Calculated properties

Within r2SCAN+SOC, the (110) surface of cubic thorium monoselenide (ThSe) (Pm-3m, No. 221) (15.3 Å slab) is found to have a density of states within about 0.2 eV of the Fermi level of 0.859 states/eV per atom.